With GGA-PBEsol, we obtain for Sb substituting for Ti in Ba2SnTiO6 (Fm-3m) (1 in 4) (remark: doubtful) a M_tot per cell of 0.479 μ_B and a maximum spin magnetic moment on a single atom of 0.100 μ_B.